Zr(NEtMe)4 adsorbed on hydroxylated α-Al2O3(0001), with 15.3 bridging OH per nm², molecular adsorption, coverage 0.73 nm⁻² by rev-vdW-DF2//r²SCAN+rVV10 (remark: not checked against measurements) => E_ads (negative for stable adsorption) -1.07 eV
ethanethiol on the clean Rh(111) surface, molecular adsorption, coverage 1.01 nm⁻² by vdW-DF2 (remark: the same calculation in r2SCAN+rVV10 missed its lab check; at best metastable, as a reacted form is lower in r2SCAN+rVV10) => E_ads (negative for stable adsorption) -0.83 eV
clean C54-TiSi₂(001) with adsorbed SiH₃Cl, molecular adsorption, coverage 0.64 nm⁻² by RPBE (remark: not checked against measurements; the thin slab distorts; the surface is metastable, as it has a lower form; at best metastable, as a reacted form is lower in r2SCAN+rVV10) => E_ads (negative for stable adsorption) -0.47 eV
1,3-dimethylimidazol-2-ylidene adsorbed on amorphous SiO2 with 4.1 OH per nm², molecular adsorption, coverage 0.69 nm⁻² by ωB97M-V//r²SCAN+rVV10 (remark: the same calculation in r2SCAN+rVV10 missed its lab check; one small patch, and a learned potential made the glass; the surface is metastable, as it has a lower form; at best metastable, as a reacted form is lower in r2SCAN+rVV10) => E_ads (negative for stable adsorption) -1.21 eV
atomic H adsorbed on fluorinated rutile TiO2(110), with 5.2 terminal F and 5.2 bridging F per nm², coverage 0.87 per nm² by r²SCAN+rVV10 (remark: not checked against measurements; a self-trapped state could be lower; the gap nearly closes, so it's sensitive to the cell and method; depends on the slab's thickness; the surface is metastable, as it has a lower form) => E_ads (negative for stable adsorption) -2.83 eV, Ead referenced to 0.5 H₂ -0.49 eV
MoOF2 adsorbed on Mo(110) by r²SCAN+rVV10//rev-vdW-DF2 (remark: the same calculation in rev-vdW-DF2 missed its lab check; some starts fell apart, so it may be short-lived) => adsorption energy (negative values indicate binding) -4.63 eV, E_f (vs. Mo(s), HF(g), H₂O(g), H₂(g)) -3.30 eV
GeH₄ adsorbed on fluorinated monoclinic HfO₂(001) with 7.6 bridging F per nm², molecular adsorption, coverage 0.95 nm⁻² by RPBE-D3//r²SCAN+rVV10 (remark: not checked against measurements; one of several forms of this termination; the surface is metastable, as it has a lower form) => E_ads (negative for stable adsorption) -0.34 eV
EtSH adsorbed on β-Si3N4(0001) with 6.0 F and 6.0 NH per nm², molecular adsorption, coverage 0.67 nm⁻² by rev-vdW-DF2//r²SCAN+rVV10 (remark: not checked against measurements) => E_ads (negative for stable adsorption) -0.40 eV
SiH₃ on hydroxylated monoclinic ZrO₂(-111) with 4.5 bridging OH per nm², molecular adsorption, coverage 0.75 nm⁻² by ωB97M-V//r²SCAN+rVV10 (remark: not checked against measurements; a bond of the surface opens) => E_ads (negative for stable adsorption) -1.46 eV
Al(C2H5)2F adsorbed on Al/Rh-terminated RhAl(110) by optB88-vdW//rev-vdW-DF2 (remark: the same calculation in rev-vdW-DF2 missed its lab check) => adsorption energy (negative values indicate binding) -1.90 eV, E_f (vs. Al(s), CH₄(g), HF(g), H₂(g)) -0.64 eV
SF₆ adsorbed on the clean MgO(100) surface, molecular adsorption, coverage 0.71 nm⁻² by r²SCAN+rVV10 (remark: not checked against measurements) => E_ads (negative for stable adsorption) -0.28 eV
adsorbed cyclo[CH(SiCl₃)CHCHCHCH] on the Si-terminated CoSi₂(111) surface by optB88-vdW//rev-vdW-DF2 (remark: the same calculation in rev-vdW-DF2 missed its lab check) => adsorption energy (negative values indicate binding) -0.86 eV, E_f (vs. HCl(g), SiH₄(g), CH₄(g), H₂(g)) 2.46 eV
atomic F adsorbed on Ir(111), with a quarter layer of O in fcc hollows (2×2), adsorbate surface density 0.98 × 10¹⁸ m⁻² by RPBE (remark: not checked against measurements) => E_ads (negative for stable adsorption) -3.29 eV, Ead referenced to 0.5 F₂ -2.31 eV
XeF₂* on β-Ga₂O₃(010) fluorinated with 2.9 on-top and 8.7 bridging F per nm², molecular adsorption, coverage 0.73 nm⁻² by HSE06-D3//r²SCAN+rVV10 (remark: not checked against measurements; the surface is metastable, as it has a lower form) => E_ads (negative for stable adsorption) -1.15 eV
SiH₄ adsorbed on the Si-terminated (112) surface of tetragonal WSi₂ by optB88-vdW//rev-vdW-DF2 (remark: the same calculation in rev-vdW-DF2 missed its lab check) => adsorption energy (negative values indicate binding) -0.28 eV
Hf(OtBu)4 adsorbed on bare β-Mo2N(001), molecular adsorption, coverage 0.69 nm⁻² by vdW-DF2 (remark: the same calculation in r2SCAN+rVV10 missed its lab check; the surface is metastable, as it has a lower form) => E_ads (negative for stable adsorption) -2.31 eV